Computed values

MgCu2-type Al2Sr, barium-for-strontium substitution, Ba doping level: 25% by GGA-PBEsol => unit-cell edge length a 8.247 Å, average nearest-neighbor distance at the 16-coordinate dopant site 3.471 Å, lattice volume change on a per-atom basis 1.619 %